DFT results

Al-rich antiphase boundary on (1 0 0) with displacement vector 1/2[1 -1 0] in L12 Al3Lu / r2SCAN + Landauer transport (remark: this method missed its lab check on pure metals' clean boundaries) / RA: 1.54 fΩ m² / electron reflection coefficient R (mean): 47.0 % / G/A (Landauer): 0.3048 ×10¹⁵ S/m²
ZrO2 (space group P4_2/nmc), vanadium-on-Zr substitution / r2SCAN with HSE06 band edges (remark: a further charge may be stable; this method missed its lab check) / max. stable charge state q: 1 e / lowest value of q among the stable charge states: -2 e